Computed values

Crystal  Symmetry  System  Theory  Remark  Result
ordered In2Si0.5Ge0.5O  C2  -  OFR2  doubtful: it includes the strain energy of another functional's geometry  energy of mixing from In2GeO and In2SiO in the I-42d structure 0.499 meV/atom
4H-ZnS  -  Sn at the S position (site 1 of 2), substitution level 1/16  TASK  doubtful: the moment doesn't fit the electron count, so bands are partly filled on this k-mesh  net spin moment of the cell 0.875 μB; largest spin moment on one atom 0.197 μB
Ga5AlN4As2  Cm  P substituting for N (site 2 of 4), 1 in 12  r2SCAN meta-GGA  -  lattice constant a 12.97 Å; lattice constant b 3.481 Å; lattice constant c 8.218 Å; mean distance from the doped site to its 4 nearest neighbours 2.342 Å; change in volume per atom 3.015 %
2H-WS2  P63/mmc  Lu substituting for W, 1 in 8  DFT-LDA  doubtful: it includes the strain energy of another functional's geometry  substitution energy 1.2 eV